Simulation summary

compound, symmetry, system, theory, remark, result
SrS3, P-421m, holes, HSE06 with spin–orbit coupling, -, Seebeck coefficient at 900 K (doping 1e+18 per cm³) 833 μV/K; Seebeck coefficient at 900 K (doping 1e+19 per cm³) 634 μV/K; Seebeck coefficient at 900 K (doping 1e+20 per cm³) 436 μV/K; Seebeck coefficient at 900 K (doping 1e+21 per cm³) 238 μV/K
Ba2V2O7, P-1, electrons, r2SCAN with spin–orbit coupling, "The electrons are so heavy that they may hop rather than move in bands, which the calculation assumes", Seebeck coefficient at 900 K (doping 1e+18 per cm³) -832 μV/K; Seebeck coefficient at 900 K (doping 1e+19 per cm³) -633 μV/K; Seebeck coefficient at 900 K (doping 1e+20 per cm³) -435 μV/K; Seebeck coefficient at 900 K (doping 1e+21 per cm³) -236 μV/K
BaCdSbF, P4/nmm, p-type transport, HSE06 with spin–orbit coupling, -, Seebeck coefficient at 900 K (doping 1e+18 per cm³) 87 μV/K; Seebeck coefficient at 900 K (doping 1e+19 per cm³) 378 μV/K; Seebeck coefficient at 900 K (doping 1e+20 per cm³) 210 μV/K; Seebeck coefficient at 900 K (doping 1e+21 per cm³) 90 μV/K
Zn4SeS3, P-43m, electrons, r2SCAN with spin–orbit coupling, -, Seebeck coefficient at 900 K (doping 1e+18 per cm³) -426 μV/K; Seebeck coefficient at 900 K (doping 1e+19 per cm³) -234 μV/K; Seebeck coefficient at 900 K (doping 1e+20 per cm³) -86 μV/K
strontium gallium nitride Sr6GaN5, P63/mcm, p-type transport, HSE06 with spin–orbit coupling, -, Seebeck coefficient at 900 K (doping 1e+18 per cm³) 386 μV/K; Seebeck coefficient at 900 K (doping 1e+19 per cm³) 593 μV/K; Seebeck coefficient at 900 K (doping 1e+20 per cm³) 401 μV/K; Seebeck coefficient at 900 K (doping 1e+21 per cm³) 212 μV/K
MgTe, R3m, electrons, r2SCAN with spin–orbit coupling, -, Seebeck coefficient at 900 K (doping 1e+18 per cm³) -540 μV/K; Seebeck coefficient at 900 K (doping 1e+19 per cm³) -353 μV/K; Seebeck coefficient at 900 K (doping 1e+20 per cm³) -221 μV/K; Seebeck coefficient at 900 K (doping 1e+21 per cm³) -119 μV/K
Ba3Ga2O6, I4/mmm, holes, r2SCAN with spin–orbit coupling, -, Seebeck coefficient at 900 K (doping 1e+18 per cm³) 752 μV/K; Seebeck coefficient at 900 K (doping 1e+19 per cm³) 558 μV/K; Seebeck coefficient at 900 K (doping 1e+20 per cm³) 362 μV/K; Seebeck coefficient at 900 K (doping 1e+21 per cm³) 180 μV/K
Ru2As3P, Pm, p-type transport, HSE06 with spin–orbit coupling, -, Seebeck coefficient at 900 K (doping 1e+18 per cm³) 504 μV/K; Seebeck coefficient at 900 K (doping 1e+19 per cm³) 451 μV/K; Seebeck coefficient at 900 K (doping 1e+20 per cm³) 274 μV/K; Seebeck coefficient at 900 K (doping 1e+21 per cm³) 151 μV/K
tetragonal Ruddlesden-Popper Sr3Hf2O7, -, n-type conduction, r2SCAN with spin–orbit coupling, -, Seebeck coefficient at 900 K (doping 1e+18 per cm³) -595 μV/K; Seebeck coefficient at 900 K (doping 1e+19 per cm³) -398 μV/K; Seebeck coefficient at 900 K (doping 1e+20 per cm³) -206 μV/K; Seebeck coefficient at 900 K (doping 1e+21 per cm³) -81 μV/K
lithium bismuth fluoride LiBiF4, I41/a, p-type transport, HSE06 with spin–orbit coupling, -, Seebeck coefficient at 900 K (doping 1e+18 per cm³) 777 μV/K; Seebeck coefficient at 900 K (doping 1e+19 per cm³) 579 μV/K; Seebeck coefficient at 900 K (doping 1e+20 per cm³) 381 μV/K; Seebeck coefficient at 900 K (doping 1e+21 per cm³) 184 μV/K
indium sulfide, I41/amd, p-type transport, r2SCAN with spin–orbit coupling, -, Seebeck coefficient at 900 K (doping 1e+18 per cm³) 718 μV/K; Seebeck coefficient at 900 K (doping 1e+19 per cm³) 525 μV/K; Seebeck coefficient at 900 K (doping 1e+20 per cm³) 327 μV/K; Seebeck coefficient at 900 K (doping 1e+21 per cm³) 136 μV/K
lanthanum bismuth telluride La3BiTe3, R-3, p-type transport, r2SCAN with spin–orbit coupling, "The undoped crystal's own electrons and holes change the coefficient by 10 μV/K or more up to 10¹⁹ per cm³ at 600 K and up to 10²⁰ at 900 K, and the second set's often at heavier doping and lower temperature too. Those values, of which some even have their sign reversed, hang on the gap, and on giving electrons and holes the same relaxation time. r2SCAN usually makes a gap too narrow. HSE06 gives these bands a gap of 0.49 eV", Seebeck coefficient at 900 K (doping 1e+18 per cm³) -73 μV/K; Seebeck coefficient at 900 K (doping 1e+19 per cm³) 8 μV/K; Seebeck coefficient at 900 K (doping 1e+20 per cm³) 226 μV/K; Seebeck coefficient at 900 K (doping 1e+21 per cm³) 86 μV/K
KBS2, R-3c, holes, HSE06 with spin–orbit coupling, -, Seebeck coefficient at 900 K (doping 1e+18 per cm³) 692 μV/K; Seebeck coefficient at 900 K (doping 1e+19 per cm³) 494 μV/K; Seebeck coefficient at 900 K (doping 1e+20 per cm³) 298 μV/K; Seebeck coefficient at 900 K (doping 1e+21 per cm³) 117 μV/K
Y2SeS2, Immm, n-type conduction, r2SCAN with spin–orbit coupling, -, Seebeck coefficient at 900 K (doping 1e+18 per cm³) -606 μV/K; Seebeck coefficient at 900 K (doping 1e+19 per cm³) -409 μV/K; Seebeck coefficient at 900 K (doping 1e+20 per cm³) -227 μV/K; Seebeck coefficient at 900 K (doping 1e+21 per cm³) -111 μV/K
Ag2CdSnTe2Se2, Fmm2, holes, HSE06 with spin–orbit coupling, -, Seebeck coefficient at 900 K (doping 1e+18 per cm³) -69 μV/K; Seebeck coefficient at 900 K (doping 1e+19 per cm³) 317 μV/K; Seebeck coefficient at 900 K (doping 1e+20 per cm³) 256 μV/K; Seebeck coefficient at 900 K (doping 1e+21 per cm³) 113 μV/K
rock-salt sodium hydride, -, n-type conduction, r2SCAN with spin–orbit coupling, -, Seebeck coefficient at 900 K (doping 1e+18 per cm³) -691 μV/K; Seebeck coefficient at 900 K (doping 1e+19 per cm³) -493 μV/K; Seebeck coefficient at 900 K (doping 1e+20 per cm³) -297 μV/K; Seebeck coefficient at 900 K (doping 1e+21 per cm³) -123 μV/K